Task: estimate the r2SCAN result for the (112̄0) surface plane of BaSrPt₂Ga₂ intermetallic (No. 164) (10.9 Å thick).
Answer: work function 3.09 eV

Task: estimate the HSE06 result for a neutral Ga monovacancy (site 1 of 6) in Ga₆P₃AsSb₂ (No. 156) (supercell size: 36 atoms).
Answer: theoretical HOMO-LUMO gap 0.000 eV

Task: estimate the PBEsol result for a Sr atom occupying a K lattice site (6-fold site) in K₄PtP₂ (potassium platinum phosphide) (No. 166) (1 in every 16 substituted).
Answer: substitution energy E_sub -1.29 eV

Q: What does LDA give for a Cr atom occupying a Ta lattice site in 1T-tantalum disulphide (No. 164) (Cr doping level: 11.1%)?
A: The N(E) within ~0.4 eV of EF is 0.452 states/eV per atom, the near-EF spin polarization is -6.32 %, the net spin magnetization integrated over the cell is 2.071 μ_B and the maximum spin magnetic moment on a single atom is 2.067 μ_B.

Task: estimate the PBEsol result for Zn2Mo3O8 (P63mc) (remark: doubtful: this method may have relaxed the cell to another structure than the given one).
Answer: N(E) within ~0.4 eV of EF 0.105 states/eV per atom

Q: What does PET-MAD-S 1.6 (machine-learned potential) give for the (112̄0) surface plane of V₄ZnC₂S (No. 187) (4.5 Å thick)?
A: The surface energy γ is 2.24 J/m².

Task: estimate the r2SCAN result for the (001) surface of BeP2 (P21/c) (6.9 Å film).
Answer: electron affinity 3.71 eV

Q: What does r2SCAN give for LiCu₂SbS₄ (No. 7) (remark: doubtful: it includes the strain energy of another functional's geometry)?
A: The formation energy per atom is -0.54 eV per atom.

Q: What does BLYP give for the (100) surface plane of Ni₃Fe intermetallic (No. 129) (3.7 Å thick) (remark: doubtful: it includes the strain energy of another functional's geometry)?
A: The surface energy γ is 1.97 J/m².

Q: What does r2SCAN give for the (100) surface plane of CaNiCN (No. 129) (6.8 Å thick) (remark: doubtful: the average over energy may be far from the value at the Fermi level itself, and can even change the other way)?
A: The N(E) within ~0.2 eV of EF is 0.403 states/eV per atom.

Q: What does PBEsol give for a neutral Sc monovacancy in LuScZrO₅ (lutetium scandium zirconium oxide) (No. 36) (32-atom supercell, referenced to the pure elements)?
A: The defect formation enthalpy ΔHf is 13.93 eV.

Q: What does HSE06 give for a Na atom occupying a Pd lattice site in FeSi-type PdAl (1 in every 16 substituted) (remark: doubtful)?
A: The substitution energy E_sub is 3.29 eV.

Q: What does r2SCAN give for LaAu₅ intermetallic (No. 191)?
A: The unit-cell parameter a is 5.581 Å and the c-axis lattice parameter is 4.692 Å.

Q: What does HISS give for the (100) surface of YFePdSi2 (I-4m2) (9.9 Å film)?
A: The theoretical band gap is 0.00 eV.

Task: estimate the LDA result for InGa₃AsSb₃ (No. 8).
Answer: N(E) within ~0.4 eV of EF 0.404 states/eV per atom

Task: estimate the optB88-vdW result for dihafnium nitride (Hf₂N) (No. 164).
Answer: N(E) within ~0.4 eV of EF 0.678 states/eV per atom